DFT results

At the HSE06+D3 level, SO2 (Aea2) (+1% [010] uniaxial strain) shows a longest distance from S to its first shell of neighbours of 1.423 Å and a mean transverse strain of -0.284 %.

According to PBEsol, HgLi2SiS2Se2 (Fmm2) (remark: doubtful) has a hole mass (harmonic mean over directions) of 0.972 m_e.

According to HSE12, BiAuOSe (P4/nmm) (lattice parameters set to AgBiOSe values) has a computed smallest direct gap of 1.129 eV.

At the HSE06+D3 level, C5H4P2O3Se2 (P-1) (at 2 gigapascals) shows a volume of 13 Å³/atom.

According to PBEsol, GaB3NP3 (Pm) has a volume of 12 Å³/atom.

According to r2SCAN, PdKCsSe2 (Imm2) has a formation energy of -1.0 eV/atom.

According to AM05, Al2Pt2LaAg (P-3m1) has a computed band gap of 0.0 eV.

According to PBEsol, Pt4Cd3Al (I4/mmm) (on the lattice of Pt4Zn3Al) has a computed band gap of 0.0 eV.

At the r2SCAN+D3(BJ) level, VHf2Se4Te2 (C2/m) (at 3 gigapascals) shows a density of states within about 0.2 eV of the Fermi level of 0.329 states/eV per atom, a spin polarisation near the Fermi level of 46.98 % and a largest spin moment on one atom of 1.666 μB.

At the PET-OMat-S (machine-learned potential) level, Ni3Zn2Sn (P-3m1) shows a bulk modulus of 136 GPa.

According to PBEsol, Ti4Sn3SrO12 (Amm2) (under uniaxial strain of -1.5% in the [010] direction, other dimensions fixed) (remark: doubtful) has a mean electron effective mass of 1.12 m_e.

At the HSE06 level, distorted-rutile NbO2 (I41/a) shows a lattice constant a of 13.71 Å, a lattice constant c of 5.937 Å, a density of 5.946 g/cm³, a mean distance to the nearest neighbour of 1.947 Å, a shortest distance from Nb to its first shell of neighbours of 1.913 Å and a longest distance from Nb to its first shell of neighbours of 2.164 Å. In experiments on it, a = 13.71, c = 5.985 Å (tetragonal, distorted rutile superstructure, X-ray diffraction) and the density is 5.9 g/cm³ (single crystal, 293 K).

At the PBEsol level, Sc5RbTe4Se4 (Cm) ((001)-plane biaxial strain: +2.4%) shows a volume of 29 Å³/atom.

According to PBEsol, CrVP (P-62m) has a volume of 12 Å³/atom.

According to r2SCAN, Ag4FeLu5 (P4/mmm) has a net magnetic moment of 0.1 μB/atom.

At the r2SCAN level, Cu2Pt3 (R-3m) shows a bulk modulus of 226 GPa.

At the HSE06 level, ordered Hg0.25Cd0.75Te (R3m) shows a computed band gap of 0.9 eV. In experiments on Hg0.25Cd0.75Te (alloy, F-43m), the optical gap is 1.15 eV (film, electrodeposited as x = 0.72, annealed at 300 C with Hg loss, optical absorption).

At the PBEsol level, WAg2Co (Cmcm) shows a formation energy of 0.6 eV/atom.

According to r2SCAN, Ba5Ga5Sn (P-6m2) has a volume of 31 Å³/atom.

At the PBEsol level, Al3Ag8CoTi4 (P4/mmm) (at 8 gigapascals) (remark: doubtful) shows a computed band gap of 0.0 eV.

At the HSE06 level, Mg2BeSSe2 (Imm2) shows a volume of 22 Å³/atom.

At the rev-vdW-DF2 level, HfPt3Se5Te3 (P3m1) shows a volume of 23 Å³/atom.

According to r2SCAN, Cu2BaO3 (Cmmm) ((001)-plane biaxial strain: -1%) has a lattice constant a of 3.941 Å, a lattice constant b of 11.47 Å, a lattice constant c of 3.923 Å, a density of 5.850 g/cm³, a mean distance to the nearest neighbour of 2.025 Å and a shortest distance from Ba to its first shell of neighbours of 2.780 Å.

At the PBEsol+DMFT level, AgCrZr2 (P4/mmm) shows a largest lasting moment of a d shell in the paramagnet of 0.552 μB, a largest instantaneous moment of a d shell of 2.002 μB and a mass enhancement of the quasiparticles of 1.243.

At the TASK level, TaAl2C2 (Imm2) shows a density of states within about 0.4 eV of the Fermi level of 0.325 states/eV per atom.

According to rVV10, C26H26S2 (P-1) (at 2 gigapascals) (remark: doubtful: the cell isn't fully relaxed) has a mean electron effective mass of 2.64 m_e.

According to evGW0@r2SCAN, Tl2GeI4 (I4/mmm) (lattice parameters set to Cs2GeI4 values) has a computed smallest direct gap of 1.524 eV.

According to rev-vdW-DF2, CO (Pnma) has a mean electron effective mass of 1.51 m_e.

According to rVV10, C10H8N2S2 (P21/c) has a formation energy of -0.1 eV/atom.

At the r2SCAN level, SnZrLaKO6 (I-4) (remark: doubtful) shows a hole mass (harmonic mean over directions) of 1.672 m_e.

According to PBEsol, Be8CoIrAl2 (P-4m2) (-0.5% uniaxial strain along [100]) (remark: doubtful) has a mean electron effective mass of 0.38 m_e.

At the PBEsol+DMFT level, Cu3Pt2Co2 (C2/m) shows a largest lasting moment of a d shell in the paramagnet of 1.319 μB, a largest instantaneous moment of a d shell of 1.761 μB and a mass enhancement of the quasiparticles of 3.611.